quartz-type GeO2, Pd_i defect by HSE06 => distance from the Pd atom to its nearest neighbour, O (charge +3) 1.91 Å, distance from the Pd atom to its nearest neighbour, O (charge +2) 2.07 Å, distance from the Pd atom to its nearest neighbour, O (charge +1) 2.10 Å, distance from the Pd atom to its nearest neighbour, O (charge 0) 2.03 Å, distance from the Pd atom to its nearest neighbour, O (charge -1) 2.13 Å
ordered Hf0.5Zr0.5O2 (P-1), Pd_i defect, chemically ordered alloy by r2SCAN => distance from the Pd atom to its nearest neighbour, O (charge +3) 1.99 Å, distance from the Pd atom to its nearest neighbour, O (charge +2) 2.00 Å, distance from the Pd atom to its nearest neighbour, O (charge +1) 2.13 Å, distance from the Pd atom to its nearest neighbour, O (charge 0) 2.06 Å, distance from the Pd atom to its nearest neighbour, O (charge -2) 2.14 Å, distance from the Pd atom to its nearest neighbour, O (charge -3) 2.16 Å
cubic La2O3 (Ia-3), Pd_i defect by DD-RSH-CAM => distance from the Pd atom to its nearest neighbour, O (charge +4) 2.02 Å, distance from the Pd atom to its nearest neighbour, O (charge +2) 2.06 Å, distance from the Pd atom to its nearest neighbour, O (charge +1) 2.32 Å, distance from the Pd atom to its nearest neighbour, O (charge 0) 2.05 Å, distance from the Pd atom to its nearest neighbour, La (charge -3) 2.70 Å, distance from the Pd atom to its nearest neighbour, La (charge -4) 2.70 Å
rhombohedral BaTiO3 (R3m), Pd_i defect by DD-RSH-CAM => distance from the Pd atom to its nearest neighbour, O (charge +4) 1.94 Å, distance from the Pd atom to its nearest neighbour, O (charge +2) 1.98 Å, distance from the Pd atom to its nearest neighbour, O (charge +1) 2.14 Å, distance from the Pd atom to its nearest neighbour, O (charge 0) 1.98 Å